* TaPBr, two-dimensional (2D) nanosheet: rVV10 density of states within about 0.2 eV of the Fermi energy 0.895 states/eV per atom
* chalcopyrite AgAlSe$_{2}$: DFT-r2SCAN lowest ω$_{opt}$(Γ) (< 0 if imaginary) 27.73 cm^-1
* CdGaAlSe$_{4}$ (I$\bar{4}$): DFT-r2SCAN atomic volume 26 Å³/atom
* Al$_{2}$AsP (R3m): MACE-MPA-0+D3(BJ) (machine-learned potential) (remark: without LO-TO splitting) highest-frequency Γ mode without LO–TO splitting 412 cm^-1
* hexagonal CrSi$_{2}$, at 4.5 GPa: DFT-PBE lattice parameter a 4.371 Å, c-axis length 6.319 Å, calculated density 5.153 g/cc, mean nearest-neighbour (NN) spacing 2.455 Å, shortest Cr–neighbor distance in the first coordination shell 2.456 Å, maximum first-shell bond length around chromium 2.527 Å; vs lab value: CrSi2 (C40, P6222) at ambient pressure: density = 4910 kg/m³; CrSi2 (hexagonal, P6222) at ambient pressure: a = 4.431, c = 6.371 Å
* WO$_{3}$ (Pm$\bar{3}$m), +1.5% biaxial strain in the (001) plane, other dimensions held: HSE06@PBE computed E$_{g}$^dir 3.137 eV; vs lab value: unstrained WO3 (P21/c): smallest direct gap = 3.5 eV (direct optical gap, photoelectrochemical)
* ZrMo$_{3}$N$_{4}$ (P$\bar{3}$m1), P3m1 order with 12% unlike pairs: DFT-r2SCAN density of states within about 0.4 eV of the Fermi energy 0.387 states/eV per atom, energy per atom referenced to the P$\bar{3}$m1 atomic arrangement 0.001 meV per atom
* Mg$_{3}$P$_{2}$ (P$\bar{3}$m1), -0.5% biaxial strain in the (0001) plane: PBE0@PBE computed E$_{g}$^dir 3.317 eV; vs lab value: unstrained Mg3P2 (Ia-3): band gap = 1.6 eV (approximate value)